DFT results

At the r²SCAN level, rhombohedral CoPtO2 (R-3m) ((0001) biaxial strain, ε = +2.4%) shows a strain energy of 16.82 meV per atom and a mean biaxial stress (tension positive) of 10.44 GPa.

At the r²SCAN level, trigonal Nb2SrBa3O9 (P-3m1) (+2.4% (0001) biaxial strain, out-of-plane dimension fixed) shows a strain energy of 14.27 meV per atom and a mean biaxial stress (tension positive) of 5.764 GPa.

According to r²SCAN, full-Heusler NbFe2Al (Fm-3m) (-2% biaxial strain in the (110) plane) has a strain energy of 16.53 meV per atom and a mean biaxial stress (tension positive) of -10.54 GPa.

According to PET-OMat-S (machine-learned potential), trigonal AlB2P3 (P3m1) (under uniaxial strain of -1.5% in the [0001] direction) has a strain energy of 2.775 meV per atom and a uniaxial normal stress (compression negative) of -4.085 GPa.

According to r²SCAN, beta-beryllium monoxide ((110) biaxial strain, ε = +1%) has a strain energy of 1.965 meV per atom and a mean biaxial stress (tension positive) of 4.804 GPa.

According to MACE-MPA-0+D3(BJ) (machine-learned potential), trigonal Sn2ZrS4Se2 (P3m1) (under uniaxial strain of +3% in the [11-20] direction, other dimensions fixed) has a strain energy of 7.507 meV per atom and a uniaxial normal stress (compression negative) of 3.344 GPa.

According to PET-OMAD-S (machine-learned potential), tetragonal Zn2YGe (P4/mmm) ((001) biaxial strain, ε = +0.8%) has a strain energy of 1.184 meV per atom and a mean biaxial stress (tension positive) of 1.279 GPa.

At the rVV10 level, SiP (C2/m) (+1.5% uniaxial strain along [010]) shows a strain energy of 2.115 meV per atom and a uniaxial normal stress (compression negative) of 2.079 GPa.

According to PBEsol, B20 RuGe ((111) biaxial strain, ε = +2.25%) has a strain energy of 16.85 meV per atom and a mean biaxial stress (tension positive) of 8.215 GPa.

At the r2SCAN+D3(BJ) level, In2Bi2Se5 (P-3m1) (-4.5% biaxial strain in the (0001) plane) shows a strain energy of 28.14 meV per atom and a mean biaxial stress (tension positive) of -3.870 GPa.

According to CHGNet 0.3.0 (machine-learned potential), antifluorite distrontium silicide (+1.6% (001) biaxial strain, out-of-plane dimension fixed) has a strain energy of 4.370 meV per atom and a mean biaxial stress (tension positive) of 1.191 GPa.

According to r2SCAN+D3(BJ), tetragonal SnCd3Se4 (I-42m) (under uniaxial strain of +2% in the [100] direction, other dimensions fixed) has a strain energy of 2.051 meV per atom and a uniaxial normal stress (compression negative) of 1.073 GPa.

According to PBEsol, orthorhombic ordered RbAl0.25Ga0.75Si0.5Ge0.5 (Imm2) (under uniaxial strain of +0.8% in the [001] direction) has a strain energy of 0.536 meV per atom and a uniaxial normal stress (compression negative) of 0.732 GPa.

At the AM05 level, monoclinic MoBa3O6 (C2/m) ((001) biaxial strain, ε = +1.5%) shows a strain energy of 2.181 meV per atom and a mean biaxial stress (tension positive) of 1.480 GPa.

According to CHGNet 0.3.0 (machine-learned potential), rhombohedral ordered In0.5Ga0.5P0.5As0.5 (R3m) ((0001) biaxial strain, ε = -3%) has a strain energy of 6.663 meV per atom and a mean biaxial stress (tension positive) of -1.560 GPa.

At the PBEsol level, rhombohedral Al2InB2As5 (R3m) (+2.25% shear deformation between [11-20] and [0001]) shows a strain energy of 1.132 meV per atom and a shear stress σs of 0.804 GPa.

According to r2SCAN+D4, rhombohedral lithium hydride (R3m) ((0001) biaxial strain, ε = -1.5%) has a strain energy of 1.306 meV per atom and a mean biaxial stress (tension positive) of -1.783 GPa.

At the PBEsol level, hexagonal CdCaAsH (P63mc) (under uniaxial strain of +1.5% in the [11-20] direction) shows a strain energy of 1.144 meV per atom and a uniaxial normal stress (compression negative) of 1.250 GPa.

According to r²SCAN, Zn4As2IBr (I-4) (-0.8% biaxial strain in the (100) plane) has a strain energy of 0.542 meV per atom and a mean biaxial stress (tension positive) of -0.421 GPa.

According to MACE-MPA-0 (machine-learned potential), rhombohedral Ge6SiC (R3m) (under uniaxial strain of +0.5% in the [0001] direction) has a strain energy of 0.177 meV per atom and a uniaxial normal stress (compression negative) of 0.557 GPa.

According to MS0, Cd3Hg2S5 (R3m) (-3% uniaxial strain along [0001]) has a strain energy of 5.128 meV per atom and a uniaxial normal stress (compression negative) of -1.934 GPa.

At the GFN1-xTB (tight binding) level, orthorhombic Sn3Si2Ge (Imm2) ((001) biaxial strain, ε = -0.5%) shows a strain energy of 0.357 meV per atom and a mean biaxial stress (tension positive) of -0.419 GPa.

According to r²SCAN, In4AlAs4Sb (R3m) (+0.75% shear strain between [1-100] and [11-20]) has a strain energy of 0.164 meV per atom and a shear stress σs of 0.245 GPa.

At the r²SCAN level, tetragonal CdAg2GeS4 (I-42m) (under uniaxial strain of +2% in the [100] direction) shows a strain energy of 0.827 meV per atom and a uniaxial normal stress (compression negative) of 0.590 GPa.

At the MACE-MPA-0 (machine-learned potential) level, trigonal Zn2Co2Ge (P-3m1) (under uniaxial strain of -2.4% in the [11-20] direction) shows a strain energy of 3.343 meV per atom and a uniaxial normal stress (compression negative) of -3.129 GPa.

According to EAM (force field), tetragonal CuAg2Mg (I4/mmm) ((110) biaxial strain, ε = +1.2%) has a strain energy of 2.325 meV per atom and a mean biaxial stress (tension positive) of 1.791 GPa.

At the PET-MAD-S 1.6 (machine-learned potential) level, AlBN2 (P3m1) (-0.5% biaxial strain in the (0001) plane) shows a strain energy of 0.763 meV per atom and a mean biaxial stress (tension positive) of -3.017 GPa.

According to PET-OMat-S+D3(BJ) (machine-learned potential), post-perovskite calcium metastannate (under uniaxial strain of +2% in the [100] direction, other dimensions fixed) has a strain energy of 4.895 meV per atom and a uniaxial normal stress (compression negative) of 6.213 GPa.

According to r2SCAN+D3(BJ), monoclinic PtTaSe3Te (Cm) ((100) biaxial strain, ε = -2.4%) has a strain energy of 11.23 meV per atom and a mean biaxial stress (tension positive) of -3.269 GPa.

According to LDA, Cs3K2AgSb2 (R-3m) (-1.5% biaxial strain in the (0001) plane) has a strain energy of 2.701 meV per atom and a mean biaxial stress (tension positive) of -0.762 GPa.

At the PET-OMat-S (machine-learned potential) level, cubic Zn4MoZr (F-43m) ((111) biaxial strain, ε = -0.5%) shows a strain energy of 0.560 meV per atom and a mean biaxial stress (tension positive) of -1.203 GPa.

At the MACE-MPA-0 (machine-learned potential) level, L10 FeNi (P4/mmm) (under uniaxial strain of +1.5% in the [100] direction) shows a strain energy of 1.923 meV per atom and a uniaxial normal stress (compression negative) of 3.514 GPa.